Calculated properties

Calculations on N(ads) on bare Au(111), atomic adsorption (coverage of 0.86 nm⁻²) with r2SCAN+rVV10 (remark: the real surface's reconstruction is left out) yield a minimum N-Au distance between adsorbate N and surface Au of 2.04 angstrom.